According to r2SCAN with HSE06 band edges, the F_O defect in tetragonal BaO₂ [I4/mmm, tetragonal] (remark: further charges may be stable) has an unpaired electron count at charge 0 of 1 and an unpaired electron count at charge -1 of 0.00.
According to r2SCAN with HSE06 band edges, the V_Sr defect in trigonal SrCa₂O₃ [P3̄m1, trigonal] has an unpaired electron count at charge -1 of 1 and an unpaired electron count at charge -2 of 0.00.
According to r2SCAN with HSE06 band edges, the Ge_B defect in c-BN (remark: further charges may be stable) has an unpaired electron count at charge +1 of 0.00 and an unpaired electron count at charge 0 of 1.
According to r2SCAN+rVV10 with HSE06 band edges, the Au_Ag defect in monoclinic AgAuCl₄ [C2/c, monoclinic] has an unpaired electron count at charge +1 of 1 and an unpaired electron count at charge 0 of 0.00.
According to r2SCAN with HSE06 band edges, the Mn_Zr defect in tetragonal ordered Zr₀.₇₅Ti₀.₂₅O₂ [I4̄2m, tetragonal] (Wyckoff 4d, x = 0, y = 0.5, z = 0.25) has an unpaired electron count at charge +3 of 0.00, an unpaired electron count at charge +2 of 1, an unpaired electron count at charge +1 of 2, an unpaired electron count at charge 0 of 3, an unpaired electron count at charge -1 of 4 and an unpaired electron count at charge -2 of 5.
At the r2SCAN with HSE06 band edges level, S on Si's site in Ag2HgSiS4 [Pmn21] shows an unpaired electron count at charge +2 of 0.00, an unpaired electron count at charge +1 of 1, an unpaired electron count at charge 0 of 0.00 and an unpaired electron count at charge -2 of 0.00.
According to r2SCAN+rVV10 with HSE06 band edges, the Te_Sb defect in monoclinic LaSbS₂Br₂ [P2₁/c, monoclinic] (crystallographic site 4e, x/a = 0.23, y/b = 0.05, z/c = 0.96) has an unpaired electron count at charge +1 of 0.00, an unpaired electron count at charge 0 of 1 and an unpaired electron count at charge -1 of 0.00.
At the r2SCAN with HSE06 band edges level, the Ti_Nb defect in triclinic Sc₁₁Nb₃O₂₄ [P1, triclinic] (site 1a: 0.75 0.75 0.75) shows an unpaired electron count at charge +1 of 0.00, an unpaired electron count at charge 0 of 1 and an unpaired electron count at charge -1 of 0.00.
According to r2SCAN+rVV10 with HSE06 band edges, the V_Sn defect in monoclinic Cu₂CdSnTe₃S [Cm, monoclinic] has an unpaired electron count at charge -1 of 1 and an unpaired electron count at charge -2 of 2.
At the r2SCAN with HSE06 band edges level, the F_O defect in orthorhombic SbO(AsO₄) [P2₁2₁2₁, orthorhombic] (site 4a: 0.08 0.82 0.03) (remark: further charges may be stable) shows an unpaired electron count at charge +1 of 0.00 and an unpaired electron count at charge 0 of 1.
According to r2SCAN with HSE06 band edges, the P_Ga defect in cubic ordered GaAs₀.₂₅P₀.₇₅ [P4̄3m, cubic] has an unpaired electron count at charge +2 of 0.00, an unpaired electron count at charge +1 of 1, an unpaired electron count at charge 0 of 0.00 and an unpaired electron count at charge -1 of 1.
According to r2SCAN with HSE06 band edges, the Oᵢ defect in rhombohedral Sr₇Zr(BO₃)₆ [R3̄, rhombohedral] (remark: further charges may be stable) has an unpaired electron count at charge 0 of 0.00, an unpaired electron count at charge -1 of 1 and an unpaired electron count at charge -2 of 0.00.